Simulation summary

When the reaction Ge2H6(g) → GeH3* + GeH3* (dissociative adsorption) at the two atoms of one dimer (bare Si and bare Si) on Br-terminated Si(001)-(2×1) except at the reaction site (cell cross-section 2.36 nm² parallel to the surface) is calculated with transition-state theory on r2SCAN+rVV10 (remark: this method missed its lab check on barriers; a lower path may exist), the common logarithm of the barrier-crossing frequency per free site, in s⁻¹, from the gas at 1 Torr and 400 °C is 1.2, the common logarithm of the barrier-crossing frequency per free site, in s⁻¹, from the gas at 1 Torr and 600 °C is 1.2, the common logarithm of the barrier-crossing frequency per free site, in s⁻¹, from the gas at 1 Torr and 800 °C is 1.3, the common logarithm of the barrier-crossing frequency per free site, in s⁻¹, from the gas at 1 Torr and 1000 °C is 1.4, the base-10 logarithm of the rate constant (s⁻¹) at 400 °C, with the adsorbed state as the initial state is 7.3 and the base-10 logarithm of the rate constant (s⁻¹) at 600 °C, with the adsorbed state as the initial state is 8.4.
We ran transition-state theory on RPBE//r2SCAN+rVV10 on the etch step (*O)SiF3 + HF(g) → *OH + SiF4(g) (HF breaking the last Si-O back bond; once the site has reacted with 2 HF) on amorphous SiO2 with a free OH density of 1.4 nm⁻² (Si site with initial Si-F bond lengths of 1.56, 1.57 and 1.58 Å and Si-O of 1.59 Å, cleavage of the 1.59 Å bond, 1.45 nm² surface cell) (remark: r2SCAN+rVV10 missed its lab check on barriers; one patch of a glass that a learned potential made; one site of one small amorphous model; the surface is metastable, as it has a lower form) and found that its log10 of the elementary-step rate per free surface site in s⁻¹ from the gas at p = 1 Torr and T = 25 °C is -16.0, its log10 of the elementary-step rate per free surface site in s⁻¹ from the gas at p = 1 Torr and T = 250 °C is -8.1 and its log10 of the elementary-step rate per free surface site in s⁻¹ from the gas at p = 1 Torr and T = 600 °C is -3.8.